According to r2SCAN on r2SCAN+rVV10 geometries, a surface Mo atom (bonded to 10 Mo, and to C and Al of the adsorbate; 0.1 Å above the adsorbate-free surface's top heavy atom) beside reacted AlEt3 (split into C4H10Al (on Mo) and C2H5 (on Mo)) on pristine molybdenum (110) substrate (coverage 0.89 per nm²) (remark: other products may be lower) has a Bader effective charge of molybdenum in the ground state of 0.08 e and a Q$_{Bader}$ of Mo (final state, incl. core-hole charge) of -0.39 e.